Computed values

PET-OMAD-S+D3(BJ) (machine-learned potential) gives InGa2Al3Sb2P4 [P1] a formation energy of -0.2 eV/atom.

DFT-LDA predicts that orthorhombic Hf$_{3}$CoPt$_{2}$Ge$_{3}$ [Amm2, #38] (remark: doubtful: it includes the strain energy of another functional's geometry) has a formation energy of -0.9 eV/atom.

DFT (PBEsol) gives monoclinic Pd$_{4}$CuAgSn$_{8}$ [C2/m, #12] a formation energy of -0.3 eV/atom.

r2SCAN meta-GGA predicts that orthorhombic HfCoNi$_{3}$Ga$_{3}$ [I2$_{1}$2$_{1}$2$_{1}$, #24] has a formation energy of -0.4 eV/atom.

HSE06 hybrid DFT gives orthorhombic Mg$_{5}$In$_{6}$Ga [Immm, #71] (remark: doubtful: it includes the strain energy of another functional's geometry) a formation energy of -0.1 eV/atom.

rev-vdW-DF2 predicts that Al2Ga6TeS5Se2 [Cm] has a formation energy of -0.7 eV/atom.

r2SCAN meta-GGA predicts that TeSeO4 [Ima2] has a formation energy of -1.0 eV/atom.

DFT (PBEsol) gives rhombohedral NaLi$_{2}$WO$_{3}$F$_{3}$ [R3, #146] a formation energy of -2.6 eV/atom.

r2SCAN meta-GGA predicts that Y4PdCu2Zn [R-3m] has a formation energy of -0.5 eV/atom.

DFT (PBEsol) gives monoclinic Zr$_{5}$S$_{2}$ [C2/c, #15] a formation energy of -1.0 eV/atom.

MS2 predicts that monoclinic Ca$_{2}$RuIrO$_{6}$ [C2/m, #12] (remark: doubtful: it includes the strain energy of another functional's geometry) has a formation energy of -1.9 eV/atom.

vdW-DF2 gives Y2NiZn [Fm-3m] a formation energy of -0.4 eV/atom.